First-principles data

PBEsol on HSE06 geometries gives a nearest-neighbor Na$_{\mathrm{Zn}}$–N$_{\mathrm{O}}$ pair in ZnO (charge +2, spin 1, about C1 symmetry, nucleus: Zn with 3 O at 1.93 Å and 1 N at 2.08 Å, 2.08 Å from the atom with the most spin) (remark: the isotropic part lacks core polarization) a ⁶⁷Zn Fermi contact parameter a of 11.4 MHz and a ⁶⁷Zn anisotropic hyperfine constant b (A∥ = a + 2b) of 3.77 MHz.

PBEsol on HSE06 geometries gives Os$_{\mathrm{Ga}}$ in InGaZnO$_{4}$ [P2/m] (Ga and Zn ordered in rows, charge 0, spin 3/2, about Cs symmetry, nucleus: Zn with 4 O at 1.96 to 2.01 Å, 3.54 Å from the atom with the most spin, mean of 2 alike) (remark: the isotropic part lacks core polarization) a ⁶⁷Zn Fermi contact parameter a of 6.99 MHz and a ⁶⁷Zn anisotropic hyperfine constant b (A∥ = a + 2b) of 0.37 MHz.